Simulation summary

2H-aluminium nitride, vacancy on the aluminum sublattice next to magnesium at the aluminum position, charge -1, spin 3/2, about Cs symmetry, nucleus: N with 2 Al at 1.83 Å and 1 Mg at 2.02 Å, with the most spin; HSE; a_iso(¹⁴N) 10.1 MHz; nitrogen-14 anisotropic hyperfine parameter (A∥ − a)/2 11.8 MHz; ¹⁴N NQCC 5.67 MHz; asymmetry parameter η 0.16; net spin within the atom's Voronoi cell 0.806 electrons; site-projected net spin of s character (PAW sphere) 0.021 electrons